* amorphous AlF$_3$ model, ligand transfer F* + SiHCl(CH3)2 → Cl* + SiHF(CH3)2, which hands Cl to a top Al atom (originally bonded to 5 F), 1.39 nm² supercell: rev-vdW-DF2//r2SCAN+rVV10 (remark: not checked against measurements; one site of one small amorphous model) energy of the deepest well located, relative to the separated reactants -1.35 eV, reaction energy from the most stable bound state found to the separated products 1.31 eV